crystal & symmetry & system & theory & remark & result & experiment \\
\hline
rhombohedral Ti$_{3}$CoS$_{6}$ & No. 146 & R3-type order, 45% pairs of dissimilar atoms & DFT-HSE06 & doubtful & net magnetic moment μ 0.17 Bohr magnetons per atom & Ti3CoS6 (phase not stated): saturation moment per atom 0.05 μB (saturation moment, per intercalated metal atom) \\
rhombohedral PbSnMg$_{2}$Se$_{4}$ & No. 160 & - & DFT-r2SCAN & - & mass per unit volume 5.862 g/cc; average nearest-neighbour interatomic distance 2.861 Å; a-axis length 4.076 Å; c lattice constant 40.79 Å; average distance from the Mg site to its 6 nearest neighbors 2.795 Å & - \\
Sr2Cu2Cr2TeS5 & Pm & - & DFT-r2SCAN & - & bulk modulus B 61 GPa & - \\
orthorhombic RuPdNi$_{2}$B$_{2}$ & No. 42 & - & SCAN & doubtful: the average over energy may be far from the value at the Fermi level itself, and can even change the other way & electronic DOS in a window of about ±0.2 eV centered on the Fermi energy 0.482 states/eV per atom & - \\
tetragonal Ni$_{2}$Al$_{3}$ & No. 139 & - & DFT (LDA) & - & electronic DOS in a window of about ±0.2 eV centered on the Fermi energy 0.262 states/eV per atom & - \\
monoclinic RbNaCdTe$_{2}$ & No. 10 & - & MACE-MPA-0 (machine-learned potential) & - & volume per atom 37.9 Å³ per atom & - \\
CaPdP & P63/mmc & on the lattice of SrPdP & DFT-PBEsol & - & bulk modulus B 60 GPa & - \\
cubic Fe$_{7}$Ge & No. 225 & - & DFT-PBEsol & - & calculated energy gap 0.00 eV & - \\